Simulation summary

N on O's site next to Si on La's site in hexagonal La2O3 in P-3m1 (charge +2, at a 4-fold site of O, C1 symmetry, local vibrational mode: the 2nd highest of 5, shared by the defect's N and Si) was studied in r²SCAN, where its angle of the motion from the c axis (for the defect's N) equals 49 degrees.
Within r²SCAN, a defect pair of indium replacing gallium and a fluorine interstitial in wurtzite gallium mononitride in No. 186 (charge -1, Cs symmetry, local vibrational mode: the 5th highest of 7 found about its light atoms, in a phonon gap) (remark: further local modes may be missing) is found to have an angle of the motion from the c axis (for the defect's F) of 90 degrees.